First-principles data

Task: estimate the r2SCAN+rVV10 result for Tl3TaTe4 (space group I-43m).
Answer: cell volume per atom 36 A^3/atom

Task: estimate the DFT-PBE result for EuPtIn (space group Pnma).
Answer: E_f -0.9 eV atom⁻¹

Q: What does DFT-HSE06 give for NaPbBrF2 (space group I4mm)?
A: The calculated electronic band gap is 4.3 eV.

Task: estimate the DFT-r2SCAN result for Li2BeO2 (space group P21/c).
Answer: net spin moment 0.0 μB per atom

Task: estimate the r2SCAN+rVV10 result for TlSbTeSe (space group Cm).
Answer: cell volume per atom 32 A^3/atom

Q: What does r2SCAN+U give for Co3Fe9O16 (space group P2)?
A: The net spin moment is 0.5 μB per atom.

Task: estimate the DFT-r2SCAN result for HfZr2Si3O12 (space group Fddd).
Answer: D_calc 5.40 g/cm3, E_compound − E_competing phases 0 meV/atom and cohesive energy per atom 7.09 eV atom⁻¹

Task: estimate the DFT-r2SCAN result for AgVCl6 (space group R-3).
Answer: ion-clamped dielectric constant (r²SCAN) 11.57

Task: estimate the r2SCAN+rVV10 result for ordered CsBa0.5Ca0.5Sb (space group P-4m2).
Answer: E_f -1.0 eV atom⁻¹

Q: What does HSEsol give for NaCd2AlS4 (space group I-4)?
A: The net spin moment is 0.0 μB per atom.

Q: What does DFT-r2SCAN give for SrCrU2N5 (space group Immm)?
A: The E_f is -1.4 eV atom⁻¹.

Q: What does r2SCAN+rVV10 give for La3NbS6 (space group R-3c) (treated as non-magnetic)?
A: The cell volume per atom is 22 A^3/atom.

Task: estimate the DFT-r2SCAN result for Fe3S4 (space group C2/m).
Answer: E_f -0.4 eV atom⁻¹

Task: estimate the DFT-r2SCAN result for Cs2CdTe2 (space group Ibam).
Answer: calculated electronic band gap 2.4 eV

Task: estimate the DFT-PBE result for V2BO4 (space group Imm2).
Answer: E_f -2.2 eV atom⁻¹

Q: What does DFT-r2SCAN give for Ca2Co2GaC (space group Immm)?
A: The modulus of rigidity (G) is 35 GPa and the modulus of elasticity is 93 GPa.

Q: What does DFT-r2SCAN give for Na3La3SnGe2 (space group P-62m)?
A: The K_0 is 45 GPa.

Task: estimate the DFT-PBEsol result for CuMgGa4S8 (space group P1).
Answer: calculated electronic band gap 0.0 eV

Task: estimate the DFT-r2SCAN result for DyMgRhPb (space group F-43m).
Answer: cell volume per atom 20 A^3/atom

Task: estimate the r2SCAN+rVV10 result for RbIn3S4 (space group I422).
Answer: E_f -0.9 eV atom⁻¹

Task: estimate the r2SCAN+rVV10 result for Cs2AgAsCl6 (space group Amm2).
Answer: calculated electronic band gap 0.0 eV

Task: estimate the r2SCAN+rVV10 result for Mn2FeCo3Si2 (space group P-4m2).
Answer: E_f -0.4 eV atom⁻¹

Task: estimate the DFT-r2SCAN result for LiLuTe2 (space group P-3m1).
Answer: cell volume per atom 28 A^3/atom

Task: estimate the r2SCAN+rVV10 result for BaRuO2N (space group P4/mmm).
Answer: D_calc 7.40 g/cm3, cohesive energy per atom 5.31 eV atom⁻¹ and DOS at E_F 0.429 per eV per atom